Computed values

When Sc4TiO8 (space group C2/m, No. 12) ((010)-plane biaxial strain: +1.5%, cell clamped out of plane) is calculated with DFT (r2SCAN), the average nearest-neighbor distance is 2.011 Å, the shortest O nearest-neighbour distance is 1.995 Å and the longest O bond length in the first coordination shell is 2.418 Å.